* V$_{5}$Sb$_{4}$ in I4/m, (110)-oriented surface, d$_{slab}$ = 13.8 Å: LDA work function φ 4.56 eV
* Mg$_{3}$Sc$_{4}$Hf in P4/mmm, (110)-oriented surface, d$_{slab}$ = 11.4 Å: r²SCAN+SOC work function φ 3.44 eV
* MnAlB in C2/m, (010) surface, 8.7 Å film: r²SCAN+rVV10 work function φ 4.67 eV
* Ba$_{2}$Sr$_{6}$Au in Fm-3m, (111)-oriented surface, d$_{slab}$ = 21.1 Å: WC work function φ 2.54 eV
* La$_{2}$PdGe$_{2}$ in C2/m, (010)-oriented surface, d$_{slab}$ = 4.4 Å: rev-vdW-DF2 work function φ 2.76 eV
* BaCa$_{6}$ in R-3, (10-10)-oriented surface, d$_{slab}$ = 4.7 Å: PBEsol work function φ 2.69 eV
* YGa3 in Pm-3m, (111) surface, 9.7 Å film: PBEsol work function φ 3.96 eV
* Cr$_{2}$Rh$_{3}$Pt$_{4}$ in C2/m, (100)-oriented surface, d$_{slab}$ = 8.1 Å: TM (remark: not the ground state; doubtful) work function φ 4.49 eV
* Ta$_{4}$MoVC$_{6}$ in C2/m, (110)-oriented surface, d$_{slab}$ = 8.8 Å: r²SCAN+rVV10 work function φ 3.80 eV
* Y$_{3}$Au$_{4}$Ga$_{2}$ in C2/m, (001)-oriented surface, d$_{slab}$ = 7.7 Å: r2SCAN work function φ 4.02 eV
* FeIrB, (100) film, about 8 Å thick (on the ordered crystal's own axes), with Ru for the outermost Fe: HSE06 work function φ 4.93 eV
* SrNi$_{2}$Ge in R-3m, (10-10)-oriented surface, d$_{slab}$ = 9.4 Å: PBEsol work function φ 3.70 eV
* LaRhP in P6$_{3}$/mmc, (11-20)-oriented surface, d$_{slab}$ = 8.2 Å: HSE06 work function φ 3.50 eV
* ScTa4Fe5 in P4/mmm, (110) surface, 6.4 Å film: r2SCAN (remark: doubtful) work function φ 4.51 eV
* TaRh$_{2}$Al, (110) thin film, thickness of about 10 Å, with substitution of the outermost Al by Sn: PBEsol work function φ 4.51 eV
* AuBi in Fm-3m, (110)-oriented surface, d$_{slab}$ = 10.3 Å: PBEsol work function φ 4.54 eV